DFT results

otherwise H-covered Si(110), band of the bend of GeH bonded to Ge and two Si (2 modes per cell) at the reacting site after the step SiH4(g) → SiH3* + H* (at two bonded surface atoms (bare Ge and bare Ge)), 1.3 nm² cell by rev-vdW-DF2 (remark: the product may have lower forms) → intensity-weighted harmonic frequency ΣI_iω_i/ΣI_i 556 1/cm